barium niobium oxide (BaNb5O8) (space group P4/m) by r²SCAN → shear modulus of elasticity 93 GPa, E 239 GPa
In4AsSe3 (space group I4/mmm) by r2SCAN+rVV10 → shear modulus of elasticity 28 GPa, E 73 GPa
intermetallic TaAl2 (space group I41/amd) by r²SCAN → shear modulus of elasticity 90 GPa, E 224 GPa
barium molybdenum nitride (Ba3MoN3) (space group P63/m) by r²SCAN → shear modulus of elasticity 21 GPa, E 54 GPa